First-principles data

Compound & Space group & Case & Theory & Remark & Result \\
\hline
InSn & P63/mmc & -1% biaxial strain in the (11-20) plane & DFT (PBEsol) & - & perpendicular strain ε_⊥ along the (11-20) normal 1.552 % \\
AgCuGa2Se4 & I-4 & -2% biaxial strain in the (001) plane & DFT (PBE) & doubtful: the gap is so narrow that the bands may be crossed or inverted & computed E_g (direct) 0.079 eV \\
KNa2AgO2 & I4mm & - & MACE-MPA-0 (machine-learned potential) & - & mean atomic volume 19 Å3/atom \\
AgCo & R-3m & - & DFT (PBEsol) & - & mean atomic volume 14 Å3/atom \\